Calculated properties

HSE06 run on LaAgZn₂ (space group No. 216) finished: computed bandgap energy = 0.00 eV
LDA run on ScBN₂ (space group No. 10) finished: density of states within about 0.4 eV of the Fermi energy = 0.126 states/eV per atom